Simulation summary

Within DFT (r2SCAN), Ti<sub>3</sub>Pd<sub>2</sub>Cu in Cmmm is found to have a formation energy of -0.39 eV per atom.
NiRh<sub>3</sub>Pt<sub>12</sub> in P4/mmm was studied in DFT (r2SCAN), where its mean Bader charge (Ni) equals 0.54 e, its mean Bader charge (Rh) equals 0.29 e and its mean Bader charge (Pt) equals -0.12 e.
Within DFT (r2SCAN), Ni<sub>4</sub>GeP in Pnma is found to have a reflectance (450 nm) of 51 %, a reflectance (550 nm) of 55 %, a reflectance (633 nm) of 56 % and a reflectance (650 nm) of 57 %.
Within r2SCAN+rVV10, Tl<sub>8</sub>S<sub>3</sub>I<sub>2</sub> in C2/m is found to have a nearest neighbours (Tl–S) of 2.90 Å and a nearest neighbours (Tl–I) of 3.21 Å.
Within DFT (r2SCAN), RbCuTiSe2S in Cmcm is found to have a permittivity at 633 nm (ε1) of 0.42 and a permittivity at 633 nm (ε2) of 8.8.
Within DFT (r2SCAN), Zn<sub>2</sub>GeSiAs<sub>4</sub> in I-42m is found to have a quadrupole coupling size (As) of 152 MHz and a highest NQR line (As) of 82.5 MHz.
NdNi2In in Pmma was studied in DFT (r2SCAN), where its electrons per atom (filled shells, In 5p) equals 2.2 and its band centre from the Fermi level (filled shells, In 5p) equals -2.51 eV.
BaRhZn<sub>3</sub> in C2/m was studied in DFT (r2SCAN), where its formation energy equals -0.34 eV per atom.